DFT results

Compound & Case & Method & Result \\
\hline
gaseous SnMe3(OSiMe3)⁺ & doublet, cation of: trimethyl(trimethylsiloxo)tin & ωB97X-D3(BJ) & Hirshfeld charge on the Sn atom 0.65 e; least positive Hirshfeld charge on one methyl ligand -0.06 e; most positive Hirshfeld charge on one methyl ligand -0.03 e; Hirshfeld charge on the trimethylsiloxo ligand 0.50 e; Hirshfeld spin population on the Sn atom 0.00; Hirshfeld spin population on each methyl ligand 0 \\
gaseous SnCl(OMe)⁻ & doublet, anion of: chloro(methoxo)tin & ωB97X-D3(BJ) & Hirshfeld charge on the Sn atom -0.12 e; Hirshfeld charge on the Cl atom -0.43 e; Hirshfeld charge on the methoxo ligand -0.45 e; Hirshfeld spin population on the Sn atom 0.88; Hirshfeld spin population on the Cl atom 0.05; Hirshfeld spin population on the methoxo ligand 0.07 \\
gaseous SnMe3(vinyl) & name: trimethyl(vinyl)tin & ωB97X-D3(BJ) & Hirshfeld charge on the Sn atom 0.52 e; Hirshfeld charge on each methyl ligand -0.12 e; Hirshfeld charge on the vinyl ligand -0.15 e \\
gaseous SnF2I⁺ & singlet, cation of: difluoroiodotin & ωB97X-D3(BJ) & Hirshfeld charge on the Sn atom 1.03 e; Hirshfeld charge on each F atom -0.18 e; Hirshfeld charge on the I atom 0.33 e \\
gaseous SnCl3(NSi2H6)⁻ & doublet, anion of: trichloro(disilylamido)tin & ωB97X-D3(BJ) & Hirshfeld charge on the Sn atom 0.41 e; least positive Hirshfeld charge on one Cl atom -0.33 e; most positive Hirshfeld charge on one Cl atom -0.29 e; Hirshfeld charge on the disilylamido ligand -0.48 e; Hirshfeld spin population on the Sn atom 0.47; lowest Hirshfeld spin population on one Cl atom 0.09 \\
gaseous Sn(OAc)2⁺ & doublet, cation of: bis(acetato)tin & ωB97X-D3(BJ) & Hirshfeld charge on the Sn atom 0.89 e; Hirshfeld charge on each acetato ligand 0.06 e; Hirshfeld spin population on the Sn atom 0.62; Hirshfeld spin population on each acetato ligand 0.19 \\
gaseous SnHEt⁺ & doublet, cation of: ethylhydridotin & ωB97X-D3(BJ) & Hirshfeld charge on the Sn atom 0.83 e; Hirshfeld charge on the lone H on the central Sn -0.03 e; Hirshfeld charge on the ethyl ligand 0.20 e; Hirshfeld spin population on the Sn atom 0.61; Hirshfeld spin population on the lone H on the central Sn 0.09; Hirshfeld spin population on the ethyl ligand 0.30 \\
gaseous Sn(OMe)⁻ & triplet, anion of: methoxotin & ωB97X-D3(BJ) & Hirshfeld charge on the Sn atom -0.52 e; Hirshfeld charge on the methoxo ligand -0.48 e; Hirshfeld spin population on the Sn atom 1.85; Hirshfeld spin population on the methoxo ligand 0.15 \\
gaseous SnMeI2⁻ & singlet, anion of: diiodo(methyl)tin & ωB97X-D3(BJ) & Hirshfeld charge on the Sn atom 0.05 e; Hirshfeld charge on the methyl ligand -0.27 e; Hirshfeld charge on each I atom -0.39 e \\
gaseous SnH3Br & name: bromotrihydridotin & ωB97X-D3(BJ) & Hirshfeld charge on the Sn atom 0.41 e; Hirshfeld charge on each H atom -0.07 e; Hirshfeld charge on the Br atom -0.20 e \\
gaseous Sn(SiH3)4 & name: tetrakis(silyl)tin & ωB97X-D3(BJ) & Hirshfeld charge on the Sn atom 0.08 e; Hirshfeld charge on each silyl ligand -0.02 e \\
gaseous SnH3(OH)⁺ & doublet, cation of: trihydrido(hydroxo)tin & ωB97X-D3(BJ) & Hirshfeld charge on the Sn atom 0.72 e; Hirshfeld charge on each lone H on the central Sn -0.01 e; Hirshfeld charge on the hydroxo ligand 0.30 e; Hirshfeld spin population on the Sn atom 0.02; Hirshfeld spin population on each lone H on the central Sn 0; Hirshfeld spin population on the hydroxo ligand 0.95 \\
gaseous SnH2⁺ & doublet, in loosely held pieces, cation of: tin dihydride & ωB97X-D3(BJ) & Hirshfeld charge on the Sn atom 0.86 e; Hirshfeld charge on each H atom 0.07 e; Hirshfeld spin population on the Sn atom 0.97; Hirshfeld spin population on each H atom 0.02 \\
gaseous SnCl4(OH2)⁻ & doublet, in loosely held pieces, anion of: aquatetrachlorotin & ωB97X-D3(BJ) & Hirshfeld charge on the Sn atom 0.36 e; least positive Hirshfeld charge on one Cl atom -0.35 e; most positive Hirshfeld charge on one Cl atom -0.27 e; Hirshfeld spin population on the Sn atom 0.42; lowest Hirshfeld spin population on one Cl atom 0.07; highest Hirshfeld spin population on one Cl atom 0.22 \\
gaseous SnMe3(CH2SiMe3) & name: trimethyl(trimethylsilylmethyl)tin & ωB97X-D3(BJ) & Hirshfeld charge on the Sn atom 0.51 e; Hirshfeld charge on each methyl ligand -0.12 e; Hirshfeld charge on the trimethylsilylmethyl ligand -0.12 e \\
gaseous SnCl2I2⁺ & doublet, cation of: dichlorodiiodotin & ωB97X-D3(BJ) & Hirshfeld charge on the Sn atom 0.54 e; Hirshfeld charge on each Cl atom -0.04 e; Hirshfeld charge on each I atom 0.27 e; Hirshfeld spin population on the Sn atom 0.01; Hirshfeld spin population on each Cl atom 0.00; Hirshfeld spin population on each I atom 0.50 \\
gaseous SnCl4(NCMe) & name: (acetonitrile)tetrachlorotin & ωB97X-D3(BJ) & Hirshfeld charge on the Sn atom 0.54 e; least positive Hirshfeld charge on one Cl atom -0.21 e; most positive Hirshfeld charge on one Cl atom -0.17 e; Hirshfeld charge on the acetonitrile ligand 0.17 e \\
gaseous SnCl3(dmae)⁺ & doublet, rearranged, cation of: trichloro(2-dimethylaminoethoxo)tin & ωB97X-D3(BJ) & Hirshfeld charge on the Sn atom 0.64 e; least positive Hirshfeld charge on one Cl atom -0.14 e; most positive Hirshfeld charge on one Cl atom -0.09 e; Hirshfeld spin population on the Sn atom 0.00; Hirshfeld spin population on each Cl atom 0.00 \\
gaseous SnF4(thf) & name: tetrafluoro(tetrahydrofuran)tin & ωB97X-D3(BJ) & Hirshfeld charge on the Sn atom 0.82 e; Hirshfeld charge on each F atom -0.29 e; Hirshfeld charge on the tetrahydrofuran ligand 0.31 e \\
gaseous SnBrI3⁺ & doublet, cation of: bromotriiodotin & ωB97X-D3(BJ) & Hirshfeld charge on the Sn atom 0.41 e; Hirshfeld charge on the Br atom 0.00 e; least positive Hirshfeld charge on one I atom 0.12 e; most positive Hirshfeld charge on one I atom 0.23 e; Hirshfeld spin population on the Sn atom 0.01; Hirshfeld spin population on the Br atom 0.00 \\
gaseous SnF3(NH2) & name: amidotrifluorotin & ωB97X-D3(BJ) & Hirshfeld charge on the Sn atom 0.88 e; Hirshfeld charge on each F atom -0.28 e; Hirshfeld charge on the amido ligand -0.06 e \\
gaseous SnHEt2⁻ & singlet, anion of: diethylhydridotin & ωB97X-D3(BJ) & Hirshfeld charge on the Sn atom -0.14 e; Hirshfeld charge on the lone H on the central Sn -0.19 e; Hirshfeld charge on each ethyl ligand -0.33 e \\
gaseous SnH2I & name: dihydridoiodotin & ωB97X-D3(BJ) & Hirshfeld charge on the Sn atom 0.29 e; Hirshfeld charge on each H atom -0.07 e; Hirshfeld charge on the I atom -0.14 e; Hirshfeld spin population on the Sn atom 0.71; Hirshfeld spin population on each H atom 0.08; Hirshfeld spin population on the I atom 0.13 \\
gaseous SnH2(PMe3) & name: dihydrido(trimethylphosphine)tin & ωB97X-D3(BJ) & Hirshfeld charge on the Sn atom -0.05 e; Hirshfeld charge on each lone H on the central Sn -0.15 e; Hirshfeld charge on the trimethylphosphine ligand 0.35 e \\